Simulation summary

Formula; Symmetry; System; Method; Free-to-bound emission linewidth at 300 K (hole capture in charge state -1) [eV]
YAG (Y3Al5O12); Ia-3d; Ru on Y's site; HSE06; 0.72